{"formula": "Mg2 S1 Se1", "sg": "#166", "case": "-1% biaxial strain in the (0001) plane", "xc": "BEEF-vdW", "strain energy per atom [meV/atom]": 1.858, "average in-plane normal stress (+ tensile, − compressive) [GPa]": -1.540}
{"formula": "InGa3P3Sb", "sg": "R3m", "case": "+1% biaxial strain in the (0001) plane, other dimensions held", "xc": "PBEsol", "strain energy per atom [meV/atom]": 2.352, "average in-plane normal stress (+ tensile, − compressive) [GPa]": 1.572}
{"formula": "In-Sn-Bi compound In₂SnBi₂", "sg": "#12", "case": "+1% biaxial strain in the (100) plane, other dimensions held", "xc": "PBEsol", "strain energy per atom [meV/atom]": 1.874, "average in-plane normal stress (+ tensile, − compressive) [GPa]": 0.997}
{"formula": "B2 N1 P1", "sg": "#115", "case": "+2% biaxial strain in the (001) plane, other dimensions held", "xc": "r²SCAN", "strain energy per atom [meV/atom]": 11.41, "average in-plane normal stress (+ tensile, − compressive) [GPa]": 10.41}
{"formula": "Al1 Se3 Te1 Tl1 Zn1", "sg": "#1", "case": "-1.5% biaxial strain in the (001) plane", "xc": "PET-MAD-S 1.6 (machine-learned potential)", "strain energy per atom [meV/atom]": 2.482, "average in-plane normal stress (+ tensile, − compressive) [GPa]": -0.960}
{"formula": "Sn2Ge4SiC", "sg": "Fmm2", "case": "+2.4% uniaxial strain along [001], other dimensions held", "xc": "SevenNet-0 (machine-learned potential)", "remark": "doubtful: it relaxed to a cell whose proportions differ from the given one's by over 8%", "strain energy per atom [meV/atom]": 2.885, "axial stress under uniaxial loading (tensile positive) [GPa]": 1.670}
{"formula": "wurtzite AlP", "sg": "#186", "case": "+0.8% biaxial strain in the (0001) plane", "xc": "PET-OMat-S (machine-learned potential)", "strain energy per atom [meV/atom]": 1.581, "average in-plane normal stress (+ tensile, − compressive) [GPa]": 1.491}
{"formula": "magnesium lead tin sulfide (MgPb₃SnS₅)", "sg": "#160", "case": "-3.6% uniaxial strain along [0001]", "xc": "PET-OMAD-S (machine-learned potential)", "strain energy per atom [meV/atom]": 4.710, "axial stress under uniaxial loading (tensile positive) [GPa]": -1.658}
{"formula": "antiperovskite Ca₃SnO", "case": "+0.75% biaxial strain in the (111) plane", "xc": "optB88-vdW", "strain energy per atom [meV/atom]": 0.991, "average in-plane normal stress (+ tensile, − compressive) [GPa]": 1.051}
{"formula": "copper zinc hafnium sulfide (Cu₂ZnHfS₄)", "sg": "#121", "case": "-0.8% biaxial strain in the (001) plane", "xc": "PBEsol", "strain energy per atom [meV/atom]": 0.636, "average in-plane normal stress (+ tensile, − compressive) [GPa]": -0.665}
{"formula": "weberite-type La₃TaO₇", "case": "-3% uniaxial strain along [010], other dimensions held", "xc": "PET-MAD-S 1.6+D3(BJ) (machine-learned potential)", "strain energy per atom [meV/atom]": 6.994, "axial stress under uniaxial loading (tensile positive) [GPa]": -5.228}
{"formula": "2H-YCuO₂", "case": "-0.5% biaxial strain in the (0001) plane", "xc": "MACE-MPA-0 (machine-learned potential)", "strain energy per atom [meV/atom]": 0.451, "average in-plane normal stress (+ tensile, − compressive) [GPa]": -0.912}
{"formula": "Ag2 Ba2 S2 Se1", "sg": "#12", "case": "+3% biaxial strain in the (001) plane, other dimensions held", "xc": "N12", "strain energy per atom [meV/atom]": 13.04, "average in-plane normal stress (+ tensile, − compressive) [GPa]": 2.506}
{"formula": "cubic SnO₂", "sg": "#205", "case": "+1% uniaxial strain along [111]", "xc": "PBEsol+D3", "strain energy per atom [meV/atom]": 0.977, "axial stress under uniaxial loading (tensile positive) [GPa]": 2.754}
{"formula": "Ge2 S3 Se1 Sn2", "sg": "#160", "case": "+3.38% shear strain between [1-100] and [0001]", "xc": "HSE06", "remark": "doubtful: it relaxed to a cell whose proportions differ from the given one's by over 8%", "strain energy per atom [meV/atom]": 2.290, "shear stress σs [GPa]": 0.943}
{"formula": "As1 O6 Sb1 Sc2", "sg": "#160", "case": "+0.8% biaxial strain in the (10-10) plane", "xc": "LDA", "strain energy per atom [meV/atom]": 0.750, "average in-plane normal stress (+ tensile, − compressive) [GPa]": 1.091}
{"formula": "Al2 B3 N5", "sg": "#44", "case": "+2% biaxial strain in the (001) plane", "xc": "PET-OMAD-S+D3(BJ) (machine-learned potential)", "strain energy per atom [meV/atom]": 9.135, "average in-plane normal stress (+ tensile, − compressive) [GPa]": 9.627}
{"formula": "1T-SnSe2", "sg": "P-3m1", "case": "+2.25% uniaxial strain along [1-100], other dimensions held", "xc": "LDA", "strain energy per atom [meV/atom]": 4.186, "axial stress under uniaxial loading (tensile positive) [GPa]": 2.291}
{"formula": "Al2 As1 In2 N3", "sg": "#6", "case": "-3% biaxial strain in the (001) plane, other dimensions held", "xc": "PET-MAD-S 1.6 (machine-learned potential)", "strain energy per atom [meV/atom]": 26.60, "average in-plane normal stress (+ tensile, − compressive) [GPa]": -9.997}
{"formula": "MgTe", "sg": "F-43m", "case": "+2.4% uniaxial strain along [001]", "xc": "PET-OMat-S (machine-learned potential)", "strain energy per atom [meV/atom]": 1.032, "axial stress under uniaxial loading (tensile positive) [GPa]": 0.467}
{"formula": "Sn4GeTe5", "sg": "I4", "case": "+2.25% shear strain between [100] and [001]", "xc": "PBEsol", "strain energy per atom [meV/atom]": 0.582, "shear stress σs [GPa]": 0.291}
{"formula": "Li2O", "sg": "Fm-3m", "case": "+2.4% biaxial strain in the (110) plane", "xc": "AM05", "strain energy per atom [meV/atom]": 4.924, "average in-plane normal stress (+ tensile, − compressive) [GPa]": 4.064}
{"formula": "C1 Mg1 N2", "sg": "#194", "case": "-3.6% uniaxial strain along [1-100]", "xc": "SevenNet-l3i5 (machine-learned potential)", "strain energy per atom [meV/atom]": 4.687, "axial stress under uniaxial loading (tensile positive) [GPa]": -3.729}
{"formula": "rock-salt MgSe", "sg": "#225", "case": "-4.5% uniaxial strain along [111]", "xc": "r²SCAN", "strain energy per atom [meV/atom]": 15.40, "axial stress under uniaxial loading (tensile positive) [GPa]": -5.283}
{"formula": "iridium nitride (IrN₂)", "sg": "#14", "case": "+2.4% biaxial strain in the (010) plane, other dimensions held", "xc": "r²SCAN", "strain energy per atom [meV/atom]": 29.53, "average in-plane normal stress (+ tensile, − compressive) [GPa]": 20.18}
{"formula": "ε-MoO₃", "case": "+3% biaxial strain in the (001) plane", "xc": "r2SCAN+rVV10", "strain energy per atom [meV/atom]": 13.83, "average in-plane normal stress (+ tensile, − compressive) [GPa]": 5.602}
{"formula": "Si5C3", "sg": "I-42m", "case": "+3% uniaxial strain along [001]", "xc": "non-SCC DFTB (tight binding)", "strain energy per atom [meV/atom]": 6.265, "axial stress under uniaxial loading (tensile positive) [GPa]": 4.494}
{"formula": "GeS2", "sg": "I-42d", "case": "+1.2% uniaxial strain along [110]", "xc": "r²SCAN", "strain energy per atom [meV/atom]": 0.138, "axial stress under uniaxial loading (tensile positive) [GPa]": 0.245}
{"formula": "beryllium zinc sulfide (BeZn₃S₄)", "sg": "#215", "case": "+1.6% uniaxial strain along [001], other dimensions held", "xc": "r²SCAN", "strain energy per atom [meV/atom]": 1.709, "axial stress under uniaxial loading (tensile positive) [GPa]": 1.868}
{"formula": "tantalum indium sulfide (TaInS₂)", "sg": "#187", "case": "+2.4% uniaxial strain along [0001], other dimensions held", "xc": "PET-OMAD-S (machine-learned potential)", "strain energy per atom [meV/atom]": 4.332, "axial stress under uniaxial loading (tensile positive) [GPa]": 2.595}
{"formula": "Al2 As2 In1 N1", "sg": "#119", "case": "+2% biaxial strain in the (001) plane", "xc": "PBEsol", "strain energy per atom [meV/atom]": 5.894, "average in-plane normal stress (+ tensile, − compressive) [GPa]": 2.527}
{"formula": "TiSnS4", "sg": "P3m1", "case": "-3% biaxial strain in the (0001) plane", "xc": "LDA", "strain energy per atom [meV/atom]": 20.66, "average in-plane normal stress (+ tensile, − compressive) [GPa]": -5.593}